DFT results

| crystal | system | theory | magnetization M [μB/atom] |
|---|---|---|---|
| MnGaSn | (001) film, thickness ~12 Å, In replacing the outermost Sn atoms | PBEsol | 0.86 |